We ran r2SCAN+rVV10 on RbTaI6 in F-43m and found that its G is 4.9 GPa, its Young's modulus E is 12.9 GPa, its ν is 0.32, its density is 4.73 g/cm^3, its modulus of hydrostatic compression is 11.7 GPa and its A^U is 1.7.
We ran DFT-r2SCAN on Sc6Ru5Ag in Immm and found that its G is 57.3 GPa, its Young's modulus E is 151 GPa, its ν is 0.32, its density is 7.30 g/cm^3, its modulus of hydrostatic compression is 140 GPa and its A^U is 0.27.
We ran DFT-r2SCAN on Hf3TaAl2C2 in P3m1 and found that its G is 119 GPa, its Young's modulus E is 286 GPa, its ν is 0.20, its density is 10.4 g/cm^3, its modulus of hydrostatic compression is 159 GPa and its A^U is 0.07.
We ran r2SCAN+rVV10 on Ag2HgSnTe2S2 in C2 and found that its G is 12.9 GPa, its Young's modulus E is 35.1 GPa, its ν is 0.36, its density is 6.29 g/cm^3, its modulus of hydrostatic compression is 43.2 GPa and its A^U is 1.3.